DFT results

formula; method; remark; forward barrier E_a,fwd, referenced to the adsorbed reactant [eV]
reaction Ti(CH3)* → Ti* + CH3* on Si-terminated C49-TiSi2(021) (axes a < c < b); r2SCAN+rVV10//rev-vdW-DF2; the same calculation in rev-vdW-DF2 missed its lab check; 1.23